{"formula": "CaGaB3O7", "sg": "Cmme", "xc": "HSE06 with spin-orbit coupling where it matters, at 300 K", "electron density-of-states effective mass (HSE06) [m_0]": 0.59}
{"formula": "Y3Sc2Ga3O12", "sg": "Ibca", "xc": "DFT-r2SCAN", "magnetic moment per atom [Bohr magnetons per atom]": 0.0}
{"formula": "Pb3ZrO8", "sg": "C2/c", "xc": "DFT-HSE06", "calculated Eg^dir [eV]": 1.78, "calculated band gap with SOC [eV]": 1.79, "calculated density [g/cm³]": 8.80, "E_hull (compound itself excluded from the hull) [meV atom⁻¹]": 25}
{"formula": "CsNb16Si4Te8Se8", "sg": "P4/m", "xc": "r2SCAN+rVV10", "average surface energy of the equilibrium crystal shape [J/m2]": 0.24, "area fraction of the dominant facet family in the Wulff shape [%]": 56, "Wulff shape flatness": 1, "equilibrium crystal shape (ECS) elongation": 7.73, "sphericity of the Wulff shape": 0.64, "5 nm particle formation energy [eV per atom]": -0.821}
{"formula": "(111)-oriented TlGaI4 surface", "sg": "P21/c", "xc": "r2SCAN+rVV10", "E_surf [J/m2]": 0.2}
{"formula": "Sr3Cr2Ge3O12", "sg": "Ia-3d", "xc": "r2SCAN+rVV10", "compression modulus [GPa]": 146}
{"formula": "LiPr2Ni2", "sg": "P4/mbm", "xc": "DFT-r2SCAN", "compression modulus [GPa]": 53}
{"formula": "Ti4In2C3", "sg": "P63/mmc", "xc": "r2SCAN+rVV10", "calculated density [g/cm³]": 6.11, "E_hull (compound itself excluded from the hull) [meV atom⁻¹]": 21, "atomization energy per atom [eV per atom]": 6.15, "N(EF) [per eV per atom]": 0.38}
{"formula": "epsilon-FeSi", "sg": "P213", "case": "(100) surface, no spin", "xc": "DFT-PBEsol", "workfunction [eV]": 4.6}
{"formula": "BaSc4Ru2Sn", "sg": "Cmcm", "xc": "r2SCAN+rVV10", "calculated Eg [eV]": 0.0}
{"formula": "Au2GeP3", "sg": "P2/c", "xc": "DFT-r2SCAN", "magnetic moment per atom [Bohr magnetons per atom]": 0.0}
{"formula": "(001)-oriented GaB4As5 surface", "sg": "I-4m2", "xc": "r2SCAN+rVV10", "remark": "may be polar", "E_surf [J/m2]": 1.3}
{"formula": "HfZrC", "sg": "P3m1", "xc": "DFT-r2SCAN", "calculated density [g/cm³]": 9.20, "atomization energy per atom [eV per atom]": 7.26, "N(EF) [per eV per atom]": 0.526}
{"formula": "Zr2InCSb", "sg": "R3m", "xc": "DFT-r2SCAN", "volume per atom [Å3/atom]": 20}
{"formula": "LiMgBeSi2B11", "sg": "Cmc21", "xc": "DFT-r2SCAN", "calculated density [g/cm³]": 2.41, "E_hull (compound itself excluded from the hull) [meV atom⁻¹]": 41, "atomization energy per atom [eV per atom]": 5.42}
{"formula": "(01-12)-oriented Sr2LaSbS2 surface", "sg": "P-3m1", "xc": "r2SCAN+rVV10", "E_surf [J/m2]": 0.5}
{"formula": "Sc2As", "sg": "Ccce", "xc": "DFT-r2SCAN", "remark": "the magnetic order is undecided", "largest local moment [μB]": 0.33, "Js [T]": 0.11, "absolute DOS spin polarization at EF [%]": 14, "energetic preference for ferromagnetism over the lowest-lying alternative ordering [meV per magnetic atom]": 1}
{"formula": "FeReO5", "sg": "P4/n", "case": "(001) surface", "xc": "r2SCAN+U+rVV10", "E_surf [J/m2]": 0.3}
{"formula": "Hf3TaWSi3N", "sg": "P-31m", "xc": "DFT-r2SCAN", "modulus of rigidity (G) [GPa]": 138, "Young's modulus of elasticity [GPa]": 340}
{"formula": "Sr2CeZrO6", "sg": "P21/c", "xc": "DFT-HSE06", "calculated Eg [eV]": 4.3}
{"formula": "(11-20)-oriented Ni4Ga3Si surface", "sg": "R3", "case": "spin-unpolarized", "xc": "DFT-r2SCAN", "E_surf [J/m2]": 1.6}
{"formula": "RaBaPt", "sg": "F-43m", "xc": "r2SCAN+rVV10", "formation enthalpy [eV per atom]": -0.6}
{"formula": "KPb5LuO12", "sg": "C2/m", "xc": "DFT-HSE06", "calculated Eg [eV]": 1.9}
{"formula": "U3Cu3Sn4", "sg": "I-43d", "xc": "DFT-r2SCAN", "calculated density [g/cm³]": 10.31, "E_hull (compound itself excluded from the hull) [meV atom⁻¹]": -17, "atomization energy per atom [eV per atom]": 4.36, "N(EF) [per eV per atom]": 0.67}
{"formula": "TiVSb4", "sg": "P2/m", "xc": "DFT-r2SCAN", "remark": "the magnetic order is undecided", "magnetic moment per atom [Bohr magnetons per atom]": 0.6}
{"formula": "ZnThSe3", "sg": "Cmcm", "xc": "DFT-r2SCAN", "modulus of rigidity (G) [GPa]": 31, "Young's modulus of elasticity [GPa]": 83}
{"formula": "PbSn3O8", "sg": "Cmmm", "xc": "r2SCAN+rVV10", "modulus of rigidity (G) [GPa]": 84, "Young's modulus of elasticity [GPa]": 221}
{"formula": "(311)-oriented Hf6Pd16Si7 surface", "sg": "Fm-3m", "xc": "DFT-r2SCAN", "E_surf [J/m2]": 1.9}
{"formula": "MoB2", "sg": "P63/mmc", "case": "(10-11) surface", "xc": "DFT-r2SCAN", "E_surf [J/m2]": 2.8}
{"formula": "Ba4La2Fe3GaO12F2", "sg": "P4mm", "xc": "r2SCAN+U", "compression modulus [GPa]": 122}
{"formula": "TiTaC2", "sg": "I41/amd", "case": "dilute Cu impurity", "xc": "DFT-r2SCAN", "solution energy of Cu [eV]": 2.60, "heat of solution of copper at its solubility limit [eV]": 2.60, "change in supercell volume due to one Cu atom [Å^3]": 8.6, "ΔH_sol(saturation) − ΔH_sol(elemental reference) [eV]": 0.00}
{"formula": "(001)-oriented K15Ga7Al8O28(NH2)F3 surface", "sg": "P1", "xc": "DFT-r2SCAN", "E_surf [J/m2]": 0.7}